DFT results

We ran GGA-PBEsol on C$_{3}$Hf$_{4}$Si (space group P6$_{3}$/mmc, #194) and found that its E$_{f}$ is -0.95 eV per atom.
We ran rev-vdW-DF2 on In$_{4}$Pd$_{2}$Sc$_{3}$ (space group P-6, #174) and found that its E$_{f}$ is -0.64 eV per atom.
We ran vdW-DF2 on TiSn2PtSe8 (space group P2/m) and found that its E$_{f}$ is -0.45 eV per atom.
When Al$_{5}$BN$_{5}$Sb (space group P3m1, #156) is calculated with HSE (remark: doubtful: it includes the strain energy of another functional's geometry), the E$_{f}$ is -0.95 eV per atom.
When CHfNW (space group P3m1, #156) is calculated with HSE (remark: doubtful: it includes the strain energy of another functional's geometry), the E$_{f}$ is -0.37 eV per atom.
When CaHHgP (space group P6$_{3}$mc, #186) is calculated with r²SCAN, the E$_{f}$ is -0.53 eV per atom.
We ran GGA-PBEsol on Bi$_{4}$Mg$_{2}$Pt$_{4}$TiZr (space group I-4, #82) and found that its E$_{f}$ is -0.62 eV per atom.
When ZnCu2O3 (space group Cmmm) is calculated with HSE (remark: doubtful: it includes the strain energy of another functional's geometry), the E$_{f}$ is -0.51 eV per atom.
We ran PET-OMat-S (machine-learned potential) on Pt$_{5}$V$_{3}$ (space group P4/mmm, #123) and found that its E$_{f}$ is -0.54 eV per atom.
We ran GGA-PBEsol on CaFeIrP$_{2}$ (space group I-4m2, #119) and found that its E$_{f}$ is -0.89 eV per atom.
When Hf$_{3}$NiPtZr$_{3}$ (space group R3, #146) is calculated with r²SCAN, the E$_{f}$ is -0.30 eV per atom.
When Cu$_{2}$MgS$_{2}$Se$_{2}$Sn (space group C2, #5) is calculated with r²SCAN, the E$_{f}$ is -0.68 eV per atom.
When HfO$_{6}$Pb$_{2}$Zr (space group Fm-3m, #225) is calculated with r²SCAN, the E$_{f}$ is -2.69 eV per atom.
We ran GGA-PBEsol on GeIn$_{3}$Sc$_{4}$ (space group Pmm2, #25) and found that its E$_{f}$ is -0.50 eV per atom.
We ran r²SCAN on SbScY (space group I4/mmm, #139) and found that its E$_{f}$ is -0.99 eV per atom.
When MoInO4 (space group P-3m1) is calculated with vdW-DF (remark: doubtful: it includes the strain energy of another functional's geometry), the E$_{f}$ is -1.92 eV per atom.
We ran GGA-PBEsol on Ga$_{6}$NP$_{2}$Sb$_{3}$ (space group P3m1, #156) and found that its E$_{f}$ is -0.03 eV per atom.
When CoPtCuAl6 (space group P4mm) is calculated with r²SCAN, the E$_{f}$ is -0.36 eV per atom.
When BaPt$_{4}$Y (space group F-43m, #216) is calculated with WC, the E$_{f}$ is -0.86 eV per atom.
We ran RPA@r2SCAN on SnSe (tin monoselenide) (space group P6$_{3}$/mmc, #194) (remark: doubtful: it includes the strain energy of another functional's geometry) and found that its E$_{f}$ is -0.34 eV per atom. Measurements on SnSe (Pnma) find a formation enthalpy of -0.471 eV/atom (298 K, hot-zone calorimetry).
When Co$_{3}$MnPd (space group Imm2, #44) is calculated with SCAN+rVV10 (remark: doubtful: it includes the strain energy of another functional's geometry), the E$_{f}$ is 0.08 eV per atom.
We ran GGA-PBEsol on IrNaS$_{2}$ (space group P-3m1, #164) and found that its E$_{f}$ is -0.74 eV per atom.
We ran rev-vdW-DF2 on S$_{8}$TaTiZr$_{2}$ (space group P-3m1, #164) and found that its E$_{f}$ is -1.48 eV per atom.
We ran GGA-PBEsol on Au$_{3}$Pt$_{2}$Y$_{3}$ (space group P-62m, #189) and found that its E$_{f}$ is -0.99 eV per atom.
We ran AM05 on Ba4PbBr10 (space group I4/m) and found that its E$_{f}$ is -2.28 eV per atom.
When AgBaCuPb$_{2}$ (space group P4/nmm, #129) is calculated with GGA-PBEsol, the E$_{f}$ is -0.24 eV per atom.
We ran MACE-MPA-0 (machine-learned potential) on Gd3NiAl3Ge2 (space group P-62m) and found that its E$_{f}$ is -0.74 eV per atom.
When Mn2B (space group I4/mcm) is calculated with DFT-LDA (remark: doubtful: it includes the strain energy of another functional's geometry), the E$_{f}$ is -0.53 eV per atom. As measured, it has a formation enthalpy of -91.6 kJ/mol (tetragonal, 298 K).
When Ni4Ag5 (space group I4/mmm) is calculated with r2SCAN+rVV10, the E$_{f}$ is 0.24 eV per atom.
When SrSbS4 (space group P-1) is calculated with r²SCAN (remark: doubtful: it includes the strain energy of another functional's geometry), the E$_{f}$ is -0.89 eV per atom.
When Al$_{2}$Cu$_{3}$Ta (space group P6$_{3}$/mmc, #194) is calculated with HSE, the E$_{f}$ is -0.15 eV per atom.
When CMgMoNb (space group P-3m1, #164) is calculated with r²SCAN, the E$_{f}$ is -0.18 eV per atom.